cubic yttrium(III) oxide, Zr–O defect pair (Zr_Y–Oᵢ), charge 0, spin 1/2, on the Y site with 6 O at a mean 2.28 Å, about C1 symmetry, nucleus: O with 1 O at 2.17 Å, 1 Zr at 2.20 Å and 3 Y at 2.27 to 2.48 Å, 2.17 Å from the atom with the most spin | HSE (remark: this charge is never the stable one) | p contribution to the site's PAW-sphere spin magnetisation: 0.296 electrons
α-cristobalite SiO2(101) with 4.9 single silanols per nm², surface O atom (bonded to Si, and to Ni of the adsorbate; 0.2 Å below the adsorbate-free surface's top heavy atom) beside the adsorbed product of the step O-H* + Ni(acac)2 → O-Ni(acac)* + Hacac, coverage 0.61 per nm² | r²SCAN+rVV10 (remark: the product may have lower forms) | O-Si bond distance: 1.58 angstrom | interatomic distance of the O-Ni bond (substrate to adsorbate): 1.83 angstrom
Gd_Hf–V_O complex at the 180° (100) domain wall in orthorhombic Pca2_1 Hf₀.₅Zr₀.₅O₂, with the tetragonal pattern reversed and the polar layers in register, cations ordered in planes that alternate along c, charge +1, defect at (0, 0, 0) and (0.25, -0.25, 0.25) of the non-polar parent's cell, 3-fold O site, one defect per 51 Å² of wall | r²SCAN+rVV10 (remark: not checked against measurements; the wall slides freely from some places; uncorrected for its images' field, which can attract the wall) | binding energy of the defect to the domain wall, positive for attraction: 1.319 eV
clean Si(100)-p(2×2) with buckled dimers, C atom (bonded to 2 H, N and C) of intact adsorbed EtNH2, coverage 0.85 per nm² | r²SCAN on r²SCAN+rVV10 geometries | C Bader charge (ground state): 0.26 e | net Bader charge of the core-ionized carbon atom, core-hole charge included: -0.78 e | change in adsorbate Bader electron population from the ground state to the core-hole state (overestimates electron transfer): 0.20
amorphous multicomponent oxide with In, Ga and Zn cations in a mole ratio of 1:4:1, O atom (bonded to 1 In, 1 Ga and 1 Zn; 2.77 Å from the defect) at an O vacancy holding one H (charge -1; as H on metal; the missing O was bonded to 2 Ga and 1 Zn; nearest metals Zn at 1.6 Å, Ga at 1.7 Å, Ga at 1.9 Å, Ga at 3.2 Å and Ga at 3.2 Å) | HSE06 on r²SCAN geometries (remark: such values missed their lab check; a learned potential made the glass; metals trap two of the electrons, and in HSE06 such forms are almost never as stable as charge +1) | ¹⁷O quadrupolar coupling constant C_Q: 5.95 MHz
monoclinic ZrO2 (P21/c), Hf on Zr's site next to interstitial O, charge -1, spin 1/2, about C1 symmetry, nucleus: Hf with 7 O at 2.05 to 2.26 Å, part of the defect, 3.23 Å from the atom with the most spin | HSE (remark: this charge is never the stable one; the isotropic part lacks core polarization) | hafnium-177 hyperfine interaction tensor eigenvalue closest to zero: -10.1 MHz | ¹⁷⁷Hf HFC principal value Aii (second largest in magnitude): -10.2 MHz | largest-magnitude principal value of the ¹⁷⁷Hf hyperfine tensor: -11.3 MHz
ferroelectric orthorhombic hafnium dioxide, La substitutional on Hf (La_Hf) | r²SCAN | off-center distance of the La dopant, charge state +1: 0.21 angstrom
wurtzite gallium mononitride (P6₃mc), Mo substitutional on Ga (Mo_Ga), charge +1, 2 unpaired electrons | r²SCAN + T-matrix (remark: not checked against measurements; the defect's scattering is probably a little low; a charged defect's resonance can depend on the cell's size; leaves out scattering by the defect's spin or reorientation) | f_res,min from the phonon scattering phase shifts, sharp or broad resonance: 3.3 THz